Computed values

ZrZn₂ deposited on 4H-SiC(0001̄); r2SCAN with HSE06 band edges (remark: this method failed its lab check); n-type SBH: 2.46 eV; p-type SBH: 0.68 eV
LaOBr(001) contacted by PdSb₂(100); r2SCAN+rVV10 with HSE06 band edges (remark: this method failed a lab check: a barrier's change between two metals on one substrate); n-type SBH: 1.89 eV; p-type SBH: 3.14 eV
RuSi(100) on a SiO₂(001) (I4̄2d) substrate; r2SCAN+rVV10 with HSE06 band edges; valence band offset E_v(RuSi) − E_v(SiO₂): 4.72 eV; conduction band offset E_c(RuSi) − E_c(SiO₂): -2.41 eV
P41212 TeO2(100) on Fm-3m YN(100); r2SCAN+rVV10; ideal work of separation (W_sep): 0.93 J/m^2; shortest interatomic distance across the interface: 2.03 Å; interfacial dipole energy: 0.80 eV
In₀.₅Al₀.₅As/In₀.₅Ga₀.₅As(001) interface; r2SCAN; valence band offset E_v(In₀.₅Al₀.₅As) − E_v(In₀.₅Ga₀.₅As): -0.21 eV; conduction band offset E_c(In₀.₅Al₀.₅As) − E_c(In₀.₅Ga₀.₅As): 0.67 eV
crystalline YZrN2 on amorphous Al2O3 with 2 O/nm² between them; r2SCAN with HSE06 band edges (remark: a learned potential made the glass; doubtful); p-type SBH: 4.41 eV
a-ZrO₂/RhZn interface; r2SCAN (remark: a learned potential made the glass; this method failed a lab check: effective work function on HfO₂); metal gate effective work function: 4.138 eV
PdBi₂/1L-SnS₂; r2SCAN+rVV10 with HSE06 band edges (remark: this method failed a lab check: a barrier's change between two contacts, against spectra); n-type SBH: 0.191 eV; p-type SBH: 2.273 eV